Calculated properties

crystal  space group  system  method  remark  calculated direct band gap [eV]  experiment
GaAlNP  Cc  -  evGW0@r2SCAN  -  2.581  -
Ba2AlNbO6  P4/mmm  -  M05-2X  -  5.370  -
Hf2SnS2Se4  P3m1  -  GW (G₀W₀@PBEsol)  -  2.036  -
MgHg2Zn3Te6  P3m1  -  HSE06  -  1.143  -
InAl3N3P  Pm  biaxially strained by -1.5% in the (001) plane  r2SCANh  -  0.710  -
BaAu2SiTe3Se  P1  uniaxial strain ε = -1.6% along [100]  MVS  -  0.940  -
Au2ZnSiS4  Pmn2_1  biaxially strained by -3.6% in the (001) plane, cell otherwise fixed  r2SCAN0  -  3.369  -
Na2In2S3Te  C2  -  TASK  -  3.399  -
NbRu2Al  Fm-3m  uniaxial strain ε = +1.5% along [111]  HSE06  doubtful  0.502  -
Mg2PbGeN4  Pmn21  on the lattice of Mg2SnGeN4  PBEsol  -  0.870  -
Ga3AlP2As2  R3m  biaxially strained by +3% in the (11-20) plane, cell otherwise fixed  HSE06  -  1.485  -
GaCl  C2/m  +1.2% shear strain between [100] and [010]  B3LYP  -  1.712  -
CaO  P6_3/mmc  -  GLLB-SC  -  6.559  CaO (NaCl type, Fm-3m): smallest direct gap = 6.88 eV (single crystal, 2 K, direct gap at X point)
rhombohedral KNbO3  -  uniaxial strain ε = +3% along [11-20]  DD-r2SCANH  -  5.191  -
BaCu2S2  I4_1/amd  biaxially strained by -2% in the (001) plane  AM05  -  1.482  unstrained BaCu2S2 (α, Pnma): band gap = 2.3 eV
BaCa2As2  P-3m1  -  ωB97X  -  6.516  -